DFT results

According to r2SCAN, the antipolar Pbca polymorph of ZrO$_{2}$ containing 6.25% gallium in its cation sublattice and 3.12% fluorine in its anion sublattice (0 GPa, Zr$_{30}$Ga$_{2}$O$_{62}$F$_{2}$ quasirandom supercell, single configuration) (remark: not checked against measurements) has an energy relative to the polar Pca21 phase of 7.9 meV per formula unit.
At the r2SCAN level, Te:ZrO$_{2}$ in the antipolar Pbca phase, 6.25 cation% Te (0 GPa, Zr$_{30}$Te$_{2}$O$_{64}$ quasirandom supercell, single configuration) (remark: not checked against measurements) shows an energy relative to the polar Pca21 phase of 1.3 meV per formula unit.
According to r2SCAN+rVV10, antipolar Pbca-ZrO$_{2}$ with 6.25% of the host cations replaced by scandium and 1.56% of the oxygen sites left vacant to compensate (0 GPa, Zr$_{30}$Sc$_{2}$O$_{63}$ quasirandom supercell, single configuration) (remark: not checked against measurements) has an energy relative to the polar Pca21 phase of -10.1 meV per formula unit.
According to r2SCAN+rVV10, monoclinic (P21/c) ZrO2 with La on 3.12% of the cation sites, Y on 3.12% of the cation sites and compensating vacancies on 1.56% of the O sites (stress-free, one quasi-random Zr30LaYO63 cell) (remark: not checked against measurements) has an energy relative to the polar Pca21 phase of -16.8 meV per formula unit.
At the r2SCAN+rVV10 level, tetragonal (P42/nmc) Hf0.5Zr0.5O2 with Ge on 6.25% of the cation sites and uncompensated vacancies on 3.12% of the O sites (stress-free, one quasi-random Hf15Zr15Ge2O62 cell) (remark: this method missed its lab check) shows an energy relative to the polar Pca21 phase of 6.4 meV per formula unit.
At the r2SCAN+rVV10 level, t-phase ZrO$_{2}$ (P42/nmc) with 3.12% Ca (cation-site basis) and 1.56% compensating O vacancies (O-site basis) (0 GPa, Zr$_{31}$CaO$_{63}$ quasirandom supercell, single configuration) (remark: this method missed its lab check) shows an energy relative to the polar Pca21 phase of 13.6 meV per formula unit.
At the LDA level, Si:ZrO$_{2}$, monoclinic P21/c, with Si on 3.12% of cation sites and uncompensated V_O on 1.56% of O sites (0 GPa, Zr$_{31}$SiO$_{63}$ quasirandom supercell, single configuration) (remark: not checked against measurements) shows an energy relative to the polar Pca21 phase of -17.7 meV per formula unit.
At the HSE06 on r2SCAN+rVV10 geometries level, t-ZrO$_{2}$ (space group P42/nmc) co-doped with 6.25% Gd and 6.25% Ga on cation sites plus 3.12% compensating V_O per O site (0 GPa, Zr$_{28}$Gd$_{2}$Ga$_{2}$O$_{62}$ quasirandom supercell, single configuration) (remark: the same calculation in r2SCAN+rVV10 missed its lab check) shows an energy relative to the polar Pca21 phase of -24.9 meV per formula unit.